formula & case & functional & remark & result \\
\hline
HCOOH* → COOH* + H* on Mo(321) precovered with 7.2 Cl/nm² & slab area 1.11 × 10⁻¹⁴ cm² per cell & harmonic transition-state theory on RPBE//rev-vdW-DF2 & the barrier may be too high, as the path starts above the reactants' lowest state; any barrier to entering the layer is left out & decadic logarithm of the reactive sticking coefficient at 300 °C in the absence of blocking by the layer -10.8 \\
the reaction HCOOH* → HCO* + OH* on Ru(10-15) precovered with 1.2 dmbd per nm² & 1.69 nm² cell, dmbd: 2,3-dimethylbutadiene & harmonic transition-state theory on RPBE//rev-vdW-DF2 & any barrier to entering the layer is left out & decadic logarithm of the reactive sticking coefficient at 300 °C in the absence of blocking by the layer -3.1 \\
splitting of surface-bound Nb(CH$_{3}$)$_{3}$Cl$_{2}$ into adsorbed Nb(CH$_{2}$)(CH$_{3}$)$_{2}$Cl$_{2}$ and one hydrogen adatom on the silicon-terminated (10-12) face of NbSi$_{2}$ precovered with 7.8 chlorine atoms per square nanometer & slab area 1.53 × 10⁻¹⁴ cm² per cell & harmonic transition-state theory on r²SCAN+rVV10//rev-vdW-DF2 & the same calculation in rev-vdW-DF2 missed its lab check on clean surfaces' barriers; the layer has a lower arrangement that the search missed; the surface itself rearranges; the layer rearranges into a higher form than its reference, and a lower one may exist; may be too fast, as any rise to the separated fragments isn't counted & decadic logarithm of the reactive sticking coefficient at 300 °C in the absence of blocking by the layer -20.9 \\
elementary step CH$_{3}$OH* ⟶ CH$_{3}$O* + H* on a Rh(211) surface precovered with hexafluoroacetylacetonate at 1.7 nm⁻² & 1.78 nm² cell, hfac: hexafluoroacetylacetonate & harmonic transition-state theory on rev-vdW-DF2 & this method missed its lab check on clean surfaces' barriers; the layer has a lower arrangement that the search missed; the search may have missed a lower arrangement of the layer; any barrier to entering the layer is left out & decadic logarithm of the reactive sticking coefficient at 300 °C in the absence of blocking by the layer -0.8 \\
the reaction Ir(CH2CHCH2)(CO)3* → Ir(CO)3* + CH2CHCH2* on Ir(211) precovered with 7.7 NH per nm² & 1.82 nm² cell & harmonic transition-state theory on RPBE//rev-vdW-DF2 & the barrier may be far too high, as the path may not begin at the reactant's lowest pose; may be too fast, as any rise to the separated fragments isn't counted & decadic logarithm of the reactive sticking coefficient at 300 °C in the absence of blocking by the layer -19.3 \\
the reaction RhCl3* → RhCl2* + Cl* on Al/Rh-terminated RhAl(110) precovered with 15.8 Rh per nm² & 1.01 nm² cell & harmonic transition-state theory on rev-vdW-DF2 & this method missed its lab check on clean surfaces' barriers; the surface itself rearranges; may be too fast, as any rise to the separated fragments isn't counted & base-10 logarithm of the reactive sticking coefficient at 300 °C 0.0 \\
Si$_{2}$H$_{6}$* dissociation into SiH$_{3}$SiH$_{2}$* and H* on the Si-terminated (112) surface of tetragonal WSi$_{2}$ with 8.0 preadsorbed Cl atoms per nm² & slab area 1.24 × 10⁻¹⁴ cm² per cell & harmonic transition-state theory on RPBE//rev-vdW-DF2 & the layer has a lower arrangement that the search missed; the saddle has no imaginary mode on a rigid slab; the surface itself rearranges; may include a further rebuilding of the surface; any barrier to entering the layer is left out & decadic logarithm of the reactive sticking coefficient at 300 °C in the absence of blocking by the layer -20.3 \\
splitting of surface-bound Si$_{2}$H$_{6}$ into adsorbed SiH$_{3}$SiH$_{2}$ and one hydrogen adatom on the silicon-terminated (10-12) face of TaSi$_{2}$ precovered with 6.5 iodine atoms per square nanometer & slab area 1.53 × 10⁻¹⁴ cm² per cell & harmonic transition-state theory on r²SCAN+rVV10//rev-vdW-DF2 & the same calculation in rev-vdW-DF2 missed its lab check on clean surfaces' barriers; the surface itself rearranges; the layer rearranges into a higher form than its reference, and a lower one may exist; the search may have missed a lower arrangement of the layer; any barrier to entering the layer is left out & decadic logarithm of the reactive sticking coefficient at 300 °C in the absence of blocking by the layer -12.3 \\
the reaction ScI3* → ScI2* + I* on Al/Sc-terminated Al3Sc(111) precovered with 16.4 Al per nm² & 1.16 nm² cell & harmonic transition-state theory on r²SCAN+rVV10//rev-vdW-DF2 & the same calculation in rev-vdW-DF2 missed its lab check on clean surfaces' barriers; the barrier may be too high, as the path starts above the reactants' lowest state; the saddle has no imaginary mode on a rigid slab; the surface itself rearranges; the saddle is mainly another motion than the bond's breaking; may be too fast, as any rise to the separated fragments isn't counted & base-10 logarithm of the reactive sticking coefficient at 300 °C 0.0 \\
the reaction Ru(chd)(CO)3* → Ru(CO)3* + chd* on Al-terminated RuAl(100) precovered with 22.3 Ru per nm² & 1.61 nm² cell, chd: 1,3-cyclohexadiene & harmonic transition-state theory on rev-vdW-DF2 & this method missed its lab check on clean surfaces' barriers; the barrier may be too high, as the path starts above the reactants' lowest state; the program warned about an electronic state; the search may have missed a lower arrangement of the layer; may be too fast, as any rise to the separated fragments isn't counted & base-10 logarithm of the reactive sticking coefficient at 300 °C 0.0 \\
surface reaction Al(C$_{2}$H$_{5}$)$_{3}$(a) → Al(C$_{2}$H$_{5}$)$_{2}$(a) + C$_{2}$H$_{5}$(a) on Al-terminated Al$_{3}$Ti(110) with Br preadsorbed at 7.1 atoms nm⁻² & slab area 1.4 × 10⁻¹⁴ cm² per cell & harmonic transition-state theory on RPBE//rev-vdW-DF2 & the layer has a lower arrangement that the search missed; the surface itself rearranges; the search may have missed a lower arrangement of the layer; may include a further rebuilding of the surface; only an estimate, as no saddle converged; may be too fast, as any rise to the separated fragments isn't counted & decadic logarithm of the reactive sticking coefficient at 300 °C in the absence of blocking by the layer -30.2 \\